First-principles data

Crystal; Symmetry; System; Theory; Remark; Result
cubic RuSi; Pm-3m; Ge dissolved, chemical potentials bounded by the elemental phases or spontaneous vacancy formation, competing compounds not considered; r2SCAN; not checked against measurements; "Q_int (equilibrium, Ru-rich, from the most stable site) 7.79 eV; Q_int (equilibrium, Si-rich, from the most stable site) 7.52 eV"
amorphous phase of In-Ga-Zn-O with 1:4:1 cation stoichiometry; -; O atom (bonded to 1 In and 2 Ga at 1.86 to 2.06 Å), defect-free, melt-quenched sample 3; LAK on r2SCAN geometries; "such values missed their lab check; a learned potential made the glass"; electric quadrupole coupling constant C_Q of the O-17 nucleus 3.87 MHz
aqueous cleavage of the Si-H bond of SiH3-H by F⁻ with NH4⁺; -; 3 more waters included explicitly, 1 mol dm⁻³ etchant with its components already associated, proceeds associatively; LC-ωPBE-D3(BJ)/SMD//B3LYP-D4; "this method missed its lab check; the change with temperature is unreliable"; decadic logarithm of the Eyring–Polanyi rate per bond in s⁻¹ at 80 °C with the pre-formed etchant complex at 1 mol dm⁻³ -1.8
cubic Ir; Fm-3m; vacancy-assisted Os migration, replacing iridium, with an iridium-site vacancy as its partner; RPBE on r2SCAN geometries; the same calculation in r2SCAN missed its lab check on differences between solutes; "Q with thermal equilibrium vacancies 4.48 eV; activation energy of diffusion at a fixed vacancy concentration 3.00 eV"
4H-SiC; -; O–Si defect pair (Oᵢ–Si_C), quasi-cubic C site, spin moment 1 μB in charge state +3 and 0 μB in charge state +2; HSE06; "one charge is never the lowest (negative U); such barriers missed their lab check, and real ones can be far lower"; "hole capture barrier E_b (classical, CCD, initial charge state q = +2) 0.09 eV; Marcus hole-capture barrier, q = +2 0.09 eV"
hydroxylated α-Al₂O₃ (0001) with a bridging OH density of 15.3 nm⁻²; -; "reaction O-H* + (O)2Zr(NEtMe)2* → (O)3Zr(NEtMe)* + HNEtMe (later ligand exchange; following O-H* + Zr(NEtMe)4 → O-Zr(NEtMe)3* + HNEtMe and then O-H* + O-Zr(NEtMe)3* → (O)2Zr(NEtMe)2* + HNEtMe; the grafted Zr is bonded to two O and one OH of the surface), 1.37 nm² surface cell"; r2SCAN+rVV10; -; "zero-point vibrational energy correction to the activation barrier -0.08 eV; zero-point energy correction to ΔE, products separated 0.02 eV"
bare (0001)-oriented Ru; -; "band of the skeletal bend at N bonded to two C and two Ru (mixed with the antisymmetric Ru-N stretch of N bonded to two C and two Ru; skeletal bend at Ru bonded to N and 9 Ru; the lower in wavenumber of 2 such; one mode per cell) at the reacting site before the step SiMe3* → SiMe2* + Me* (earlier: SiMe3(NMe2) dissociates at its bond to NMe2), 1.0 nm² supercell"; r2SCAN+rVV10; such values missed their lab check in r2SCAN+rVV10; "harmonic frequency 409 1/cm; ω_harm (D in place of H) 367 1/cm"
c-In₂O₃; -; vacancy–N defect pair (V_In–N_O), In site with 6 O ligands, mean bond length 2.19 Å, net spin moment 1 μB when the charge is +1 and 2 μB when it is 0, metastable geometry at charge +1; DD-r2SCAN; "one charge is never the lowest (negative U); such values missed their lab check"; vertical photoionization energy for electron emission from charge state 0 2.88 eV
monoclinic ZrO2; P21/c; Ta on Zr's site next to interstitial H, charge +1, spin 1/2, about C1 symmetry, nucleus: O with 1 Ta at 2.15 Å and 3 Zr at 2.18 to 2.28 Å, 2.15 Å from the atom with the most spin; r2SCAN on HSE06 geometries; this charge is never the stable one; "oxygen-17 quadrupole coupling constant (QCC) 1.07 MHz; site spin magnetisation (Voronoi-cell integration) 0.027 electrons"
Ru(0001)/β-Si₃N₄(0001) CSL heterointerface containing In; -; Γ = 1/1.58 atoms/nm², 25:3 interface supercell, twisted by 30°, Si₃N₄ lattice strained 2.6% and 2.6%; RPBE; "the same calculation in r2SCAN missed its lab check; an idealized interface, with no sites tried inside the Si3N4; the fracture surfaces are metastable"; ΔW_sep per solute atom (Rice-Wang), solute on the Ru fracture surface, negative for embrittlement -0.98 eV
O vacancy with added H and F near the interface of orthorhombic Hf0.5Zr0.5O2(100) on amorphous SiO2; -; within orthorhombic-phase Hf₀.₅Zr₀.₅O₂ at a distance of 0.3 Å from interface 1; HSE06; "one site in one model; shallow levels aren't counted"; "stable charge state with the Fermi level at the VBM of orthorhombic Hf₀.₅Zr₀.₅O₂ 2 e; stable charge state with the Fermi level at the CBM of orthorhombic Hf₀.₅Zr₀.₅O₂ -2 e"
freestanding AlN thin film with (10-10) orientation and 6 cation layers derived from the wurtzite structure (P63mc); -; unterminated 3×2 slab cell, 92 Å², 1 Sc replacing Al, dopants in the middle of the slab; LDA on r2SCAN+rVV10 geometries; not checked against measurements; "solution energy (taking up rock-salt ScN and giving off wurtzite AlN) 1.251 eV per Sc; absolute change in vacuum-level offset upon doping 0.03 eV"
second TS in the H₃O⁺-mediated acidic hydrolysis of the Si-O linkage of Si(OSiH₃)F₂-OSiH₃, a SiO₂ cluster, in water; -; "1 further explicit water, etchant at 1 mol/L, associative path; at this point: H transfer"; ωB97M-V/SMD//B3LYP-D4; -; "WBI(Si–O_leaving) 0.49; intrinsic atomic orbital (IAO) charge on the Si center 2.02 e; leaving-oxygen IAO charge -0.90 e"
luzonite Ga₀.₇₅Al₀.₂₅As; -; interstitial Ni (Niᵢ), chemically ordered alloy, growth conditions giving the lowest formation energy, Δμ(Ni) = -0.35 eV with respect to elemental Ni; r2SCAN with HSE06 band edges; "a lower state may be missing; not checked against measurements"; "E_f(q = +2, E_F = E_VBM) 2.05 eV; E_f(q = +1, E_F = E_VBM) 1.53 eV; E_f(q = 0, E_F = E_VBM) 1.90 eV; formation energy with the Fermi level at midgap 1.90 eV"
tetragonal ordered In₀.₅Al₀.₅P; P-4m2; interstitial Ta (Taᵢ); r2SCAN with HSE06 band edges; "a lower state may be missing; spin-orbit coupling matters here, and is left out; less sure for a partly filled d or f shell; an unsure finite-size correction"; "transition level ε(+4/+2) measured from the VBM 0.34 eV; transition level ε(+4/+2) measured down from the CBM 1.93 eV"
the reaction COOH* → CO* + OH* on Al-terminated Ni2Al3(10-11); -; -; optB88-vdW//rev-vdW-DF2; the same calculation in rev-vdW-DF2 missed its lab check; forward barrier E_a,fwd, referenced to the adsorbed reactant 0.58 eV
amorphous Ga-Zn-O with Ga:Zn = 1:1; -; "Ga atom (bonded to 4 O; 3.48 Å from the defect) at an O vacancy (charge 0; the missing O was bonded to 2 Ga and 1 Zn; nearest metals Ga at 1.2 Å, Ga at 1.7 Å, Zn at 2.7 Å, Ga at 3.1 Å and Zn at 3.3 Å)"; LAK on r2SCAN geometries; "such values missed their lab check; a learned potential made the glass"; ⁷¹Ga C_Q 14.4 MHz
a-GeSe₂; -; reaction Ge-Se + HCl → Ge-Cl + H-Se of one molecule with one Ge-Se bond, after reaction, site: 2.4 Å Ge–Se bond selected for low product energy, Ge coordinated by 4 Se, leaving Se by 2 Ge, angle to the bond 79°; r2SCAN+rVV10; a learned potential made the glass; "d(Ge–Se) between the attacked and leaving atoms 4.57 Å; Ge–Cl_mol distance at the attacked Ge 2.17 Å; Cl(molecule)–H(transferred) distance 3.14 Å; distance between the leaving-group selenium and the transferring hydrogen 1.48 Å"
reaction Al(CH3CH(CH2)CH3)2(N(CH3)2)* → Al(CH3CH(CH2)CH3)(N(CH3)2)* + CH3CH(CH2)CH3* on Al-terminated D023-ZrAl3(110); -; -; rev-vdW-DF2; "this method missed its lab check; no saddle was found on the path"; "E_max(proposed path) − E(adsorbed reactant) 0.12 eV; barrier along the proposed path, relative to the gas-phase reactant -1.92 eV"
SiF₄ on unpassivated hexagonal La₂O₃(0001); -; molecular adsorption, coverage 0.83 nm⁻²; r2SCAN+rVV10; not checked against measurements; adsorption energy E_ads (negative = exothermic) -1.97 eV
a single Al adatom on Os(0001); -; -; transition-state theory on r2SCAN+rVV10; this method missed its lab check on barriers; "rate constant k_hop(25 °C) per path, easiest direction 8.8e+07 s⁻¹; rate constant k_hop(100 °C) per path, easiest direction 7.7e+08 s⁻¹; rate constant k_hop(250 °C) per path, easiest direction 9.1e+09 s⁻¹; rate constant k_hop(400 °C) per path, easiest direction 3.6e+10 s⁻¹"
interfacial Be in the Cu(111)/N-TiN(111) coincidence interface (N-terminated TiN); -; most stable interstitial site, one solute atom per 0.66 nm², matched at 4:3 surface cells, rotated by 30°, TiN strained by -2.4% and -2.4%; r2SCAN; "not checked against measurements; an idealized interface, with no sites tried inside the TiN"; E_seg vs. substitutional solute in bulk Cu (E_seg < 0: segregation favored) -0.12 eV
cubic GaAs; -; Ga-site Mn (Mn_Ga), charge -1, spin 5/2, about Td symmetry, nucleus: Mn with 4 As at 2.51 Å, part of the defect and with the most spin; DD-PBE0 on HSE06 geometries; not checked against measurements; nuclear quadrupole coupling constant of ⁵⁵Mn 0.00 MHz
β-Si3N4(10-10) with 4.5 NH2 and 4.5 NH per nm²; -; etch step (*N)3Si(NH2) + HCl(g) → (*N)3SiCl + NH3(g) (HCl replacing NH2), 1.32 nm² cell; transition-state theory on RPBE//r2SCAN+rVV10; "r2SCAN+rVV10 missed its lab check on barriers; a higher saddle may lie on the way; a lower path may exist; the saddle covers only a later part of the step"; common logarithm of the rate in s⁻¹ per empty site for crossing the barrier from the gas at 1 Torr and 600 °C -1.5